Simulation summary

| formula | space group | system | method | calculated band gap Eg [eV] |
|---|---|---|---|---|
| (010) Pd2B surface | Pnnm, #58 | 12.7-Å-thick slab | HSE06 hybrid DFT | 0.00 |
| (10-11) GeSb2Te4 surface | R-3m, #166 | 11.0-Å-thick slab | r2SCAN meta-GGA | 0.00 |